Calculated properties

compound & symmetry & system & functional & average outward relaxation of the first-neighbor shell around the defect [Å] & maximum host-atom displacement Δr$_{max}$ [Å] \\
\hline
InGaZnO4 & R3m & neutral O vacancy (next to 1 Ga and 3 In), 28-atom cell & r2SCAN & -0.016 & 0.110 \\
LaScIr$_4$ & F$\bar{4}$3m, #216 & neutral Ir on the Sc site, supercell size: 24 atoms & PBEsol & -0.013 & 0.214 \\
GaAlNAs & P3m1, #156 & neutral As vacancy defect (next to 1 Al and 3 Ga), supercell size: 32 atoms & PBE & -0.370 & 0.424 \\
ZrTi$_3$O$_8$ & Cm, #8 & neutral Zr on the Ti site (site 3 of 3), supercell size: 36 atoms & PBEsol & 0.095 & 0.135 \\